DFT results

formula	symmetry	system	theory	remark	magnetic moment [μB/atom]
Cu2MgTi	P4/mmm, tetragonal	-	HSE06	-	0.23
Co3CuAl2	P4mm	+3% biaxial strain in the (001) plane	optB88-vdW	-	0.41
Ca2I6Mn	P-31m, trigonal	-	LDA	-	0.56
Co5Si	Amm2, orthorhombic	-	HISS	doubtful: the cell isn't fully relaxed	1.60
NiCuIn	Imma	on the lattice of NiAuIn	LDA	-	0.00
Cl2F2KMn	P4/mmm, tetragonal	-	r2SCAN+SOC	-	0.67
Mn3NPt antiperovskite	-	-	BEEF-vdW	not the ground state	2.04
BrCl5MnTl2	I4mm, tetragonal	in the Cs2MnCl5Br lattice	SCAN+rVV10	-	0.33